Task: estimate the r2SCAN, for the best-conducting or the mean polarisation result for MgTi3N4 (space group Pm-3m, cubic).
Answer: first plasmon energy Ep (best-conducting or mean polarisation) 1.86 eV

Q: What does r2SCAN meta-GGA give for MgPdF4 (space group I-4)?
A: The theoretical density is 4.23 g/cm3, the energy relative to the most stable decomposition products is 168 meV atom⁻¹ and the atomization energy per atom is 4.01 eV/atom.

Q: What does linear response in PBEsol give for Ir2GaGe3 (space group P-4m2)?
A: The electron-phonon interaction constant λ is 1.63.

Q: What does r2SCAN+rVV10 give for Na3RhF6 (space group Fm-3m)?
A: The magnetic moment per atom is 0.00 μB/atom.